DFT results

Compound	Case	Method	Remark	Activation barrier (from the adsorbed state) [eV]	Transition-state energy (relative to the separated reactants) [eV]	Reverse barrier [eV]	Overall barrier (largest rise from any state to a later one) [eV]
amorphous SiO2 with 1.4 free OH per nm²	ligand transfer O* + BF3 → O-BF2* + F*, which hands F to a top Si atom (originally bonded to 4 O), 1.45 nm² cell	r2SCAN+rVV10	not checked against measurements; one patch of a glass that a learned potential made; the site is in a strained three-membered ring; the surface is metastable, as it has a lower form	0.32	-0.25	1.74	0.32